{"formula": "MgO(100) (clean surface)", "case": "surface Mg atom (bonded to 5 O, and to O of the adsorbate; level with the adsorbate-free surface's top heavy atom; one of 3 alike) beside intact adsorbed Mo(CO)6, 0.71 nm⁻² coverage", "xc": "r²SCAN+rVV10", "remark": "a bond of the surface opens", "d_min(Mg–O) [Å]": 2.09, "maximum bond distance r_max(Mg–O) [Å]": 2.15, "surface–adsorbate Mg–O bond length [Å]": 2.39}
{"formula": "BN", "sg": "F-43m, No. 216", "case": "C_N-v_B associate, charge 0, spin 1, about C3v symmetry, nucleus: N with 4 B at 1.56 to 1.58 Å, 2.47 Å from the atom with the most spin, mean of 3 alike", "xc": "HSE06", "PAW-sphere p spin population of the atom [electrons]": 0.026}
{"formula": "the aqueous cleavage of the Ge-N bond of GeF3-NH2 (a cluster model of the oxidised surface of a nitride of Ge) by water", "case": "3 further explicit waters, in pure water, associative path", "xc": "DLPNO-CCSD(T)/CBS//B3LYP-D4 plus ωB97M-V/SMD solvation", "remark": "this method missed its lab check", "Gibbs free energy of TS4 (Ge–O bond formation) relative to the separated reactants at 25 °C [kJ/mol]": -30.1, "Gibbs free energy of the fourth intermediate (adduct) relative to the separated reactants at 25 °C [kJ/mol]": -55.1, "ΔG_rel of the fifth saddle point vs. separated reactants, Ge-N breaking with H transfer, 25 °C [kJ/mol]": 24.1, "relative free energy of the product complex (PC) at 25 °C, with the sum of the isolated reactants set to zero [kJ/mol]": -72.9}
{"formula": "polar o-HfO2 with 6.25% of the cations replaced by Ce", "case": "+1% biaxially strained (001) film, disorder represented by a single Hf30Ce2O64 SQS, concerted polarization flip along the tetragonal pathway", "xc": "r²SCAN+rVV10", "remark": "not checked against measurements; the tetragonal structure is distorted", "transition-state energy for polarization switching, relative to the initial polar state [meV per formula unit]": 76.3, "end-point energy difference of the switching path (final minus initial) at fixed dopant arrangement [meV per formula unit]": 3.3, "Ps along c (ΔP/2) [μC cm⁻²]": 48.4}
{"formula": "amorphous multicomponent oxide with In, Ga and Zn cations in a mole ratio of 1:1:4", "case": "O atom (bonded to 1 In and 2 Zn at 1.89 to 2.09 Å), pristine, quenched model 5", "xc": "HSE06 on r²SCAN geometries", "remark": "such values missed their lab check; a learned potential made the glass", "¹⁷O quadrupolar coupling constant C_Q [MHz]": 2.27}
{"formula": "SiHF3(a) → SiHF2(a) + F(a) on CoSi2(110)-Co/Si", "xc": "harmonic transition-state theory on RPBE//rev-vdW-DF2", "remark": "it probably has a faster way to split", "log10(k1/s⁻¹), forward step, T = 200 °C": -1.9, "log10(k1/s⁻¹), forward step, T = 300 °C": 0.4, "log10(k1/s⁻¹), forward step, T = 400 °C": 2.1, "log10 of the reverse rate coefficient in s⁻¹ per surface site at 300 °C, for unit coverages of the reacting species": 0.5, "log10 of the fraction of gas-phase collisions with the surface that lead to reaction at 300 °C": -15.6}
{"formula": "MoSi2", "sg": "I4/mmm, No. 139", "case": "antisite mixing between the sublattices, chemical long-range order 0.90 (1 ordered, 0 random), started with aligned moments, no lattice vibrations, averaged over all directions, both spin channels combined as parallel resistors", "xc": "r²SCAN + Kubo-Greenwood on PBEsol geometries", "remark": "not checked against measurements; spin mixing could raise it; the true value may be far higher, owing to localization; the host has few or slow carriers, so it may be off severalfold; this functional tends to overestimate metals' moments; relaxed without spin", "residual resistivity ρ0 [uOhm cm]": 478}
{"formula": "amorphous In-Zn-O with In:Zn = 5:1", "case": "In atom (with a share of the trapped electrons; neighbours O at 2.14, 2.21, 2.22 and 2.32 Å; nearest metal In at 2.85 Å; 2.85 Å from the defect) at interstitial H (charge -1; as a hydroxyl; nearest metals Zn at 2.5 Å, In at 2.6 Å, In at 2.9 Å, In at 2.9 Å and In at 3.0 Å)", "xc": "LAK ΔSCF on r²SCAN geometries", "remark": "not checked against measurements; a learned potential made the glass; it may ionize in a larger cell; metals trap two of the electrons, and in HSE06 such forms are almost never as stable as charge +1; without the cell's charged background, about 0.2 eV higher per unit of positive charge", "In 3d core-level binding energy shift relative to the In average in the defect-free film [eV]": -0.29}
{"formula": "bare Mo(110)", "case": "band of the symmetric C-H stretch of CH3 bonded to N (one mode per cell) at the reacting site after the step NMe2* → NMe* + CH3* (earlier: NMe2 is adsorbed alone), 1.1 nm² cell", "xc": "PBEsol", "remark": "not checked against measurements; the product may have lower forms", "surface-normal component of the infrared intensity per cell [km/mol]": 20}
{"formula": "O vacancy with added N near the interface of orthorhombic HfO2(100) on amorphous SiO2", "case": "0.3 Å deep in the o-phase HfO2, relative to interface 1", "xc": "HSE06", "remark": "one site in one model; not checked against measurements", "binding energy Eb referenced to an isolated N atom, positive for a bound state, with the defect charge unchanged at 0 [eV]": 5.08, "binding energy Eb referenced to an isolated N atom, positive for a bound state, with the defect charge unchanged at -1 [eV]": 7.95, "binding energy (positive if bound) relative to a free N atom (Fermi level at mid-gap of orthorhombic HfO2) [eV]": 4.41, "binding energy (positive if bound) relative to a free N atom (Fermi level at the CBM of orthorhombic HfO2) [eV]": 7.05}
{"formula": "hydroxylated m-ZrO2(-111) slab with 4.5 bridge-bonded OH per nm² of surface", "case": "C atom (bonded to 3 H and N; C-N 1.46 Å; one of 7 alike) of intact adsorbed Zr(NMe2)4, 0.75 nm⁻² coverage", "xc": "HSE06 ΔSCF on r²SCAN+rVV10 geometries", "remark": "its lab check passed, but had no case like this; a bond of the surface opens", "EB(C 1s) (adsorbate-free surface E_vac = 0, calibrated to one experimental line) [eV]": 289.88}
{"formula": "aqueous-phase rupture of the Si–O linkage by H2O, facilitated by H3PO4, in aluminum silicate modeled as the cluster SiF3-OAl(OH)2(H2O)", "case": "3 added explicit waters, c(etchant) = 1 mol/L, associative path instead of the lowest path located", "xc": "ωB97M-V/C-PCM//B3LYP-D4", "remark": "this method missed its lab check; the metal has fewer neighbors than in many solids, so may react far more easily than its film; the metal may hold too few waters; forms with a further bridge, which can be much lower, were left out", "ΔG‡(25 °C, largest rise from reactants or any earlier minimum) [kJ/mol]": 50.4}
{"formula": "reaction Rh(EtCp)* → Rh* + (EtCp)* on Rh(100)", "xc": "rev-vdW-DF2", "remark": "this method puts whole depositions too far uphill", "reaction energy at infinite separation of the adsorbed species [eV]": -0.30}
{"formula": "InGaZnO4 (R3m) with As on 11.1% of the Zn sites (1.4×10²¹ cm⁻³)", "case": "crystal with Ga and Zn in separate layers, periodic array of neutral dopants, at the undoped r2SCAN lattice, site symmetry 1, no spin-orbit coupling", "xc": "r2SCAN", "remark": "not checked against measurements; another form is close in energy, and other methods may prefer it", "penetration of the Fermi level into the conduction band of the impurity-free host with as many electrons in a uniform positive background [eV]": 1.344}
{"formula": "amorphous Ta72Al18C10", "case": "melt-quenched, atoms at rest", "xc": "PBEsol + Kubo-Greenwood", "remark": "the same calculation in r2SCAN missed its lab check on glasses; a learned potential made the glass", "residual resistivity ρ0 [uOhm cm]": 156}
{"formula": "fluorinated wurtzite ZnO (10-10) surface with an F coverage of 11.9 nm⁻²", "case": "ligand transfer F* + TiBr4 → Br* + TiFBr3, which hands Br to a top Zn atom (originally bonded to 4 F and 1 O), 1.34 nm² supercell", "xc": "HSE06-D3(BJ)//r²SCAN+rVV10", "remark": "r2SCAN+rVV10 missed its lab check on barriers; a higher saddle may lie on the way; a lower path may exist; the barrier may be largely the molecule's release from another site; the surface is metastable, as it has a lower form", "ETS relative to the separated reactants [eV]": -0.93, "transition-state energy relative to the adsorbed products [eV]": 0.81}